| compound | symmetry | functional | remark | calculated band gap [eV] |
|---|---|---|---|---|
| Mn$_2$O$_6$ScY | #164 | DFT-PBE | not the ground state | 0.00 |